[r2SCAN+rVV10] FrMnAs (#129): distance to the next valence band of its spin = 0.00 eV
[r2SCAN+rVV10] CsLiReCl6 (P312): distance to the next valence band of its spin = 0.01 eV
[r2SCAN+rVV10] NaAg₂AuCl₈ (#10): distance to the next valence band of its spin = 0.00 eV
[r²SCAN] LiCuPtO₄ (#74): distance to the next valence band of its spin = 0.35 eV
[r2SCAN+rVV10] RuC₄O₄F₆ (#2): distance to the next valence band of its spin = 1.43 eV, distance to the valence top of the other spin = 0.44 eV
[r2SCAN+U] FeScIn₂O₆ (#146): distance to the next valence band of its spin = 0.02 eV
[r2SCAN+rVV10] TlGdSeS (#160): distance to the next valence band of its spin = 0.90 eV
[r2SCAN+U] CrVO₃ (#1): distance to the next valence band of its spin = 0.05 eV
[r2SCAN+U] Zn₃Cr₄(PO₄)₆ (#2): distance to the next valence band of its spin = 0.02 eV
[r2SCAN+U] Li₅Mn₃O₈ (#1): distance to the next valence band of its spin = 1.28 eV
[r2SCAN+rVV10] KUH₂Cl₈ (#2): distance to the next valence band of its spin = 1.01 eV, distance to the valence top of the other spin = 1.05 eV
[r²SCAN] GdAuSe2 (P-421m): distance to the next valence band of its spin = 0.00 eV
[r2SCAN+rVV10] K2TcBrCl5 (I4mm): distance to the next valence band of its spin = 0.12 eV
[r²SCAN] Mg3CrTa3N8 (R-3m): distance to the next valence band of its spin = 0.19 eV
[r2SCAN+rVV10] Rb₂TcI₅Br (#107): distance to the next valence band of its spin = 0.00 eV
[r2SCAN+rVV10] Cs2MgNp2Se6 (C2/m): distance to the next valence band of its spin = 0.00 eV
[r2SCAN+U] VO₂ (#2): distance to the next valence band of its spin = 0.01 eV
[r2SCAN+rVV10] NaInNpS4 (Imma): distance to the next valence band of its spin = 0.00 eV
[r2SCAN+U] FePdTeO6 (C2): distance to the next valence band of its spin = 0.04 eV
[r²SCAN] BiGaCr2S6 (P21/m): distance to the next valence band of its spin = 0.06 eV
[r2SCAN+U] SrMgCoF6 (P-31c): distance to the next valence band of its spin = 0.00 eV, distance to the valence top of the other spin = 0.89 eV
[r2SCAN+U+rVV10] PbFe2Cl8 (C2/m): distance to the next valence band of its spin = 0.00 eV
[r²SCAN] CsHgF₆ (#12): distance to the next valence band of its spin = 0.94 eV
[r2SCAN+U] Li₃Fe(CO₃)(PO₄) (#11): distance to the next valence band of its spin = 0.01 eV
[r2SCAN+U] MgCoO₂ (#11): distance to the next valence band of its spin = 0.00 eV
[r2SCAN+U] AgNi(SO₄)F (#2): distance to the next valence band of its spin = 0.00 eV
[r2SCAN+U] RbNiRhF₆ (#149): distance to the next valence band of its spin = 0.00 eV, distance to the valence top of the other spin = 0.01 eV
[r2SCAN+U] Li₂VO₂F (#12): distance to the next valence band of its spin = 0.15 eV
[r2SCAN+U] TlMgUCl₆ (#163): distance to the next valence band of its spin = 0.00 eV, distance to the valence top of the other spin = 2.40 eV
[r2SCAN+U] Ca₂CoPdO₅ (#36): distance to the next valence band of its spin = 0.00 eV
[r²SCAN] KPu(SO₄)₂ (#2): distance to the next valence band of its spin = 0.00 eV, distance to the valence top of the other spin = 2.62 eV
[r2SCAN+U] MoF₃ (#221): distance to the next valence band of its spin = 0.00 eV